* FrRb2Au3 (space group P4/mmm, no. 123), V_Fr[0] center, 24-atom cell, from the pure elements: HSE06 (remark: doubtful: it includes the strain energy of another functional's geometry) formation energy 2.5 eV
* Ca3Al4Sn2 (space group P31m, no. 157): HSE06 density of states within about 0.4 eV of the Fermi energy 0.284 states/eV per atom
* NiC4N2H8O4 (space group C2/m), sheet, 1 layer: r²SCAN ionization potential (IP) 5.4 eV
* Zr3Pt3ZnAl2 (space group Amm2), (010) surface, 12.2 Å film: r²SCAN+SOC (remark: doubtful: it includes the strain energy of another functional's geometry) E_surf 2.2 J m⁻²
* Ti2STe3 (space group Pm), Sb substituting for Te (site 2 of 3), 1 in 12: vdW-DF-cx (remark: doubtful: it includes the strain energy of another functional's geometry) energy of substitution 1.0 eV
* RuH (space group Fm-3m, no. 225), (110) surface, 7.0 Å film: LDA (remark: doubtful: it includes the strain energy of another functional's geometry) E_surf 2.8 J m⁻²
* SrCo4O8 (space group R-3m, no. 166): PBEsol+DMFT long-time d-shell moment in the paramagnet (maximum over sites) 0.657 μB, maximum instantaneous local moment of a d shell 1.420 μB
* Mg2Cd2ZnS5 (space group Imm2): HSE12s+SOC electron effective mass m* 0.22 m_e
* Y2Au2Pb (space group P42/mnm): r²SCAN volume 24 Å³ per atom
* FeSi2 (space group P4/mmm, no. 123), Be_Si center, 1 in 16: r²SCAN density of states within about 0.4 eV of the Fermi energy 0.228 states/eV per atom
* Ir2RhCo3 (space group P3m1), (11-20) surface, 3.9 Å film: HSE06 magnetic moment per atom 1.3 μ_B/atom
* HfCuGe2 (space group P4/nmm, no. 129): r²SCAN+SOC (remark: doubtful: it includes the strain energy of another functional's geometry) ΔHf -0.4 eV/atom
* La2Zn6Ge3 (space group P-62m, no. 189), (10-10) surface, 19.7 Å film: LDA E_vac − EF 3.4 eV
* Ba2SrCaSe2S2 (space group P2/m, no. 10): PBEsol volume 30 Å³ per atom
* ScCoH3 (space group Cmcm, no. 63): PET-OMat-S (machine-learned potential) shear modulus (VRH average) 62.42 GPa, Hill Young's modulus EH 158.3 GPa, Poisson's ratio νH in the Hill approximation 0.268, aggregate compressional wave velocity VP 6.573 km/s, transverse acoustic velocity vT in polycrystalline form 3.700 km/s, θD from the mean sound velocity 618.4 K
* Pt4CuAg3Bi8 (space group P-3m1, no. 164): PET-MAD-S 1.6 (machine-learned potential) volume 24 Å³ per atom
* Rb4Zn2PbSn (space group Amm2), neutral Sn vacancy, 32-atom cell: r²SCAN (remark: doubtful: the moment doesn't fit the electron count, so bands are partly filled on this k-mesh) calculated energy separation between the highest filled and lowest empty states 0.000 eV
* LaPt2Ag3 (space group P6/mmm): optB86b-vdW density of states within about 0.4 eV of the Fermi energy 0.349 states/eV per atom
* CsAuF6 (space group R-3, no. 148), (11-20) surface, 4.0 Å film: PET-MAD-S 1.6+D3(BJ) (machine-learned potential) E_surf 0.2 J m⁻²
* SiGe3S4Se4 (space group P1, no. 1): SevenNet-l3i5+D3(BJ) (machine-learned potential) shear modulus (VRH average) 9.09 GPa, Hill Young's modulus EH 22.97 GPa, maximum phonon frequency at Γ (simulation cell) 501.6 cm-1, E_mix (ref. SiSSe and GeSSe, both P21/c) 1.742 meV/atom, Poisson's ratio νH in the Hill approximation 0.263
* MgAgZn2 (space group I4/mmm): r²SCAN+SOC density of states within about 0.4 eV of the Fermi energy 0.251 states/eV per atom
* MgFe6Ge4 (space group R-3m): PBEsol lattice parameter along the a axis 4.954 Å, lattice parameter c 19.54 Å, calculated density 7.794 g/cm^3, mean nearest-neighbour distance 2.443 Å, minimum interatomic distance 2.422 Å
* La2Pt4ZnGa3 (space group P-4m2, no. 115), V_Ga[0] center (5-fold site), 30-atom cell, from the pure elements: HSE06 (remark: doubtful: it includes the strain energy of another functional's geometry) formation energy 2.1 eV
* NbW2Mo (space group F-43m): PBEsol density of states within about 0.4 eV of the Fermi energy 0.480 states/eV per atom